Simulation summary

HgWO4 [P2/c] | DFT-r2SCAN | ΔEf -1.7 eV atom⁻¹; vs expt.: HgWO4 (C2/c): formation enthalpy = -937 kJ/mol (298 K)
Li5 Tl2 [R-3m] | DFT-r2SCAN | ΔEf -0.3 eV atom⁻¹
C1 Cl1 La1 N2 [P21/m] | r²SCANh | ΔEf -1.5 eV atom⁻¹
Au1 Ca2 Rh3 [R-3m] | DFT-PBEsol | ΔEf -0.5 eV atom⁻¹
Ag1 O6 Ta1 W1 [Ima2] | r²SCAN+rVV10 | ΔEf -2.2 eV atom⁻¹
As1 Ni1 O3 [P-31m] | DFT-r2SCAN | ΔEf -1.2 eV atom⁻¹
Cd3 Hg1 S4 [Pmn21] | DFT-HSE06 | ΔEf -0.6 eV atom⁻¹
Cs1 Cu1 La2 Se4 [Cmcm] | DFT-HSE06 | ΔEf -1.8 eV atom⁻¹
filled skutterudite KCo4Sb12 | DFT-r2SCAN | ΔEf -0.2 eV atom⁻¹
Ga2 Mg1 N4 Si1 [Pmn21] | DFT-r2SCAN | ΔEf -1.0 eV atom⁻¹
DyOF [R-3m] | r²SCANh | ΔEf -4.3 eV atom⁻¹
Cd1 Te2 Zn1 [I-42d] | DFT-HSE06 | ΔEf -0.6 eV atom⁻¹
Ge4 Ni6 Sr1 [P-6m2] | DFT-r2SCAN | ΔEf -0.3 eV atom⁻¹
Ba4 Bi3 K1 O1 [I4/mcm] | r²SCANh | ΔEf -1.5 eV atom⁻¹
Ag3O [P-31m] | DFT-r2SCAN | ΔEf -0.1 eV atom⁻¹
Ac4 La1 Pt4 [C2/m] | DFT-r2SCAN | ΔEf -1.1 eV atom⁻¹
P3 Pd4 Sr2 [I-4m2] | DFT-r2SCAN | ΔEf -1.0 eV atom⁻¹
Mo1 O2 Sc1 [C2/c] | r²SCAN+U | ΔEf -2.6 eV atom⁻¹
Bi1 C1 Hf3 [Pm-3m] | r²SCAN+rVV10 | ΔEf -0.3 eV atom⁻¹
B1 radium selenide | r²SCAN+rVV10 | ΔEf -2.3 eV atom⁻¹
La2SiO5 (lanthanum oxyorthosilicate) [C2/c] | r²SCAN+rVV10 | ΔEf -3.6 eV atom⁻¹
O1 Pr2 S2 [P21/c] | r²SCAN+rVV10 | ΔEf -2.9 eV atom⁻¹
C2 Ga1 Ti4 [Cmcm] | r²SCAN+rVV10 | ΔEf -0.8 eV atom⁻¹
Cu1 O1 Y3 [Pnma] | DFT-r2SCAN | ΔEf -1.4 eV atom⁻¹
CoSn [P6/mmm] | DFT-r2SCAN | ΔEf 0.1 eV atom⁻¹; vs expt.: formation enthalpy = -7 kcal/mol (298 K)
As2 Gd2 Ni1 [P63/mmc] | DFT-r2SCAN | ΔEf -1.4 eV atom⁻¹
Bi1 In1 S3 [P21/m] | r²SCAN+rVV10 | ΔEf -0.6 eV atom⁻¹
Mo1 N2 Zr1 [Pnma] | r²SCAN+rVV10 | ΔEf -1.4 eV atom⁻¹
Pt1 Si1 Sm1 [I41md] | DFT-r2SCAN | ΔEf -1.3 eV atom⁻¹
Se1 Si1 Te1 [P21/c] | r²SCAN+D4 | ΔEf -0.3 eV atom⁻¹
rhombohedral aluminum carbide | DFT-r2SCAN | ΔEf -0.2 eV atom⁻¹; vs expt.: formation enthalpy = -209 kJ/mol (298 K)
Ba1 La1 O1 [P4/nmm] | DFT-r2SCAN | ΔEf -2.0 eV atom⁻¹